Calculated properties

Crystal  Symmetry  Case  Functional  Remark  Result
RhPdZnGa  P4mm  neutral Rh_{Ga} center, 32-atom supercell  HISS  -  N(E) within ~0.4 eV of EF 0.230 states/eV per atom
Ta5Ru6Pt(010) surface  Immm  10.2 Å thick  BEEF-vdW  -  N(E) within ~0.2 eV of EF 0.599 states/eV per atom
ordered Mg1.5Zn0.5IrSi  P3m1  -  PBEsol  -  N(E) within ~0.4 eV of EF 0.251 states/eV per atom
CsCl-type TiRu  -  Hf_{Ru} center, 1 out of 16  HSE06  -  substitution energy 4.1 eV
HfCrPt6  P4/mmm  neutral V_{Pt} center (next to 2 Cr, 2 Hf and 8 Pt), pure-element reservoirs, 32-atom supercell  PBEsol  -  E_form 2.1 eV
Ce2N2Se(11-20) surface  P-3m1  5.8 Å thick  PBEsol  -  E_vac − E_CBM 3.2 eV
LaRhNiGa2  P4/nmm  (100) surface, 4.3 Å film  BEEF-vdW  doubtful: it includes the strain energy of another functional's geometry  surface energy per unit area 1.2 J/m2
Ni3Cu7(010) surface  C2/m  3.5 Å thick  HSE06  doubtful: it includes the strain energy of another functional's geometry  surface energy per unit area 1.7 J/m2
Sn3Te  P4/mmm  -  LDA  -  N(E) within ~0.4 eV of EF 0.451 states/eV per atom
Sc8As3SeS4  R-3m  P_{As} center, 1 out of 6  r²SCAN+SOC  -  N(E) within ~0.4 eV of EF 0.414 states/eV per atom
Fe2Co3Ga  P-3m1  -  PET-OMat-S (machine-learned potential)  without LO-TO splitting  top zone-centre optical mode 267 cm⁻¹
AgF2H  R-3m  neutral V_{H} center, 32-atom supercell  HSE06  -  calculated largest eigenvalue gap in the neighborhood of the Fermi level 3.031 eV; calculated highest occupied to lowest unoccupied eigenvalue gap 0.000 eV; cell spin magnetic moment 1 μ_B; largest local magnetic moment (spin contribution) 0.116 μ_B